Calculated properties

CoFe (space group P-6m2) (-1% biaxial strain in the (0001) plane) was studied in DFT (PBE), where its strain component in the direction normal to (0001) equals 0.829 %.
CdSiN2 (space group R3m) (+1% biaxial strain in the (0001) plane) was studied in DFT (PBEsol), where its strain component in the direction normal to (0001) equals -0.525 %.
Within DFT (PBE), Co₃PtGeSi₃ (space group R3) ((0001) in-plane biaxial strain of +1.2%) is found to have a strain component in the direction normal to (0001) of -1.008 %.
Within DFT (PBE), Ge4SnC3 (space group P3m1) (+0.5% biaxial strain in the (0001) plane) is found to have a strain component in the direction normal to (0001) of -0.178 %.
Within DFT (PBEsol), CeZr (space group R-3m) ((0001) in-plane biaxial strain of +1.5%) is found to have a strain component in the direction normal to (0001) of -1.099 %.
ordered Sn₀.₂₅Si₀.₂₅Ge₀.₅ (space group R3m) ((0001) in-plane biaxial strain of +1.6%) was studied in DFT-LDA, where its strain component in the direction normal to (0001) equals -0.686 %.
Within DFT (PBEsol), NbWMo (space group P3m1) (-1% biaxial strain in the (0001) plane) is found to have a strain component in the direction normal to (0001) of 1.107 %.
Within DFT (PBE), V2TaMoP4 (space group P-6m2) (-3% biaxial strain in the (0001) plane) is found to have a strain component in the direction normal to (0001) of 2.276 %.
MnS (space group R-3m) ((0001) in-plane biaxial strain of +0.8%) was studied in DFT (PBEsol), where its strain component in the direction normal to (0001) equals -0.720 %.
Ti₃Nb₃Al₂C₄ (space group P3m1) ((0001) in-plane biaxial strain of +1.5%) was studied in DFT (PBEsol), where its strain component in the direction normal to (0001) equals -1.072 %.
WSSe (space group P-6m2) ((0001) in-plane biaxial strain of -0.8%) was studied in PBE+D3(BJ), where its strain component in the direction normal to (0001) equals 0.297 %.
CoNi3Si4 (space group R3) (-1.5% biaxial strain in the (0001) plane) was studied in DFT (PBEsol), where its strain component in the direction normal to (0001) equals 1.416 %.
ZrMoN₂ (space group P-6m2) ((0001) in-plane biaxial strain of +0.5%) was studied in DFT (PBEsol), where its strain component in the direction normal to (0001) equals -0.235 %.
Within DFT (PBE), CaCu5-type LaCo5 (space group P6/mmm) (+1% biaxial strain in the (0001) plane) is found to have a strain component in the direction normal to (0001) of -1.017 %.
ScMn₂Sb₂ (space group P-3m1) ((0001) in-plane biaxial strain of -2.4%) was studied in DFT (PBEsol), where its strain component in the direction normal to (0001) equals 3.629 %.
Within DFT-LDA, ordered In₀.₇₅Ga₀.₁₂₅Al₀.₁₂₅N (space group P3m1) ((0001) in-plane biaxial strain of +1.5%) is found to have a strain component in the direction normal to (0001) of -1.084 %.
Zn₄Ta₂O₉ (space group P-3c1) ((0001) in-plane biaxial strain of -1.5%) was studied in r2SCAN meta-GGA, where its strain component in the direction normal to (0001) equals 1.258 %.
Within rev-vdW-DF2, Ge₂SbGaTe₅ (space group P3m1) ((0001) in-plane biaxial strain of -0.8%) is found to have a strain component in the direction normal to (0001) of 0.906 %.
ordered ZnS₀.₅Se₀.₅ (space group P3m1) ((0001) in-plane biaxial strain of +1.5%) was studied in r2SCAN meta-GGA, where its strain component in the direction normal to (0001) equals -0.830 %.
Mo3AlC2 (space group P63/mmc) (+2.4% biaxial strain in the (0001) plane) was studied in r2SCAN meta-GGA, where its strain component in the direction normal to (0001) equals -1.995 %.
Within r2SCAN meta-GGA, Mo₃InTe₃ (space group P6₃/m) ((0001) in-plane biaxial strain of +1.5%) is found to have a strain component in the direction normal to (0001) of -0.305 %.
Within DFT (PBEsol), Si₅CGe₄ (space group R3m) ((0001) in-plane biaxial strain of +3%) is found to have a strain component in the direction normal to (0001) of -1.136 %.
Within DFT (PBE), LaYBr3Cl3 (space group P-6) (+0.75% biaxial strain in the (0001) plane) is found to have a strain component in the direction normal to (0001) of -0.723 %.
Within DFT (PBEsol), ordered Cd₀.₈Hg₀.₂Te (space group R3m) ((0001) in-plane biaxial strain of +1.6%) is found to have a strain component in the direction normal to (0001) of -1.311 %.